According to LDA, monoclinic MoSnSe₄ (space group P2/m, #10) has an incompressibility of 50 GPa.
According to rigid-ion Morse (force field), Ba2SnTiO6 (space group P4/mmm) (-3% biaxial strain in the (001) plane) has an E(ε) − E(0) of 21.26 meV per atom and an average of the two in-plane principal stresses (tension taken as positive) of -8.899 GPa.